Simulation summary

MS-PBEl run on Y4NbN5 (I4, tetragonal) finished: density of states within about 0.2 eV of the Fermi level = 0.279 states/eV per atom
r2SCAN run on (010) La3Pd3Ge surface (Imm2, orthorhombic), 4.3 Å film finished: density of states within about 0.2 eV of the Fermi level = 0.799 states/eV per atom
r2SCAN run on Ni2AuSn (I4/mmm, tetragonal) finished: density of states within about 0.2 eV of the Fermi level = 0.544 states/eV per atom
HSE06 run on Sc6MnGa5 (Immm), (001) surface, 20.8 Å film finished: density of states within about 0.2 eV of the Fermi level = 0.263 states/eV per atom
PBEsol run on RuRhZnSn (F-43m), (110) surface, 6.5 Å film finished: density of states within about 0.2 eV of the Fermi level = 0.745 states/eV per atom
HSE06 run on LaIrGe2, (001) film, about 9 Å thick, with Ni for the outermost Ir finished: density of states within about 0.2 eV of the Fermi level = 0.363 states/eV per atom
mBEEF run on (10-10) Sc2Au3In surface (P-3m1, trigonal), 4.1 Å film finished: density of states within about 0.2 eV of the Fermi level = 0.790 states/eV per atom
r2SCAN+SOC run on (110) TaCo surface (Cmcm, orthorhombic), 12.7 Å film finished: density of states within about 0.2 eV of the Fermi level = 0.988 states/eV per atom
HSE06 run on Sr2NbO4 (I4/mmm) finished: density of states within about 0.2 eV of the Fermi level = 0.329 states/eV per atom
PBEsol run on LaRuSn (C2/m, monoclinic) finished: density of states within about 0.2 eV of the Fermi level = 0.457 states/eV per atom, shear modulus (Hill average) = 38.20 GPa, Young's modulus (Hill average) = 99.22 GPa, Poisson's ratio (Hill average) = 0.299, longitudinal speed of sound in a polycrystal = 3.946 km/s, transverse speed of sound in a polycrystal = 2.114 km/s
PBEsol run on (100) IrZn8 surface (I4/mmm, tetragonal), 4.1 Å film finished: density of states within about 0.2 eV of the Fermi level = 0.362 states/eV per atom
PBEsol run on Y3MnAl3Ge2 (P-62m), (10-10) surface, 11.9 Å film (remark: not the ground state) finished: density of states within about 0.2 eV of the Fermi level = 0.646 states/eV per atom, spin polarisation near the Fermi level = -44.71 %, largest spin moment on one atom = 2.361 μB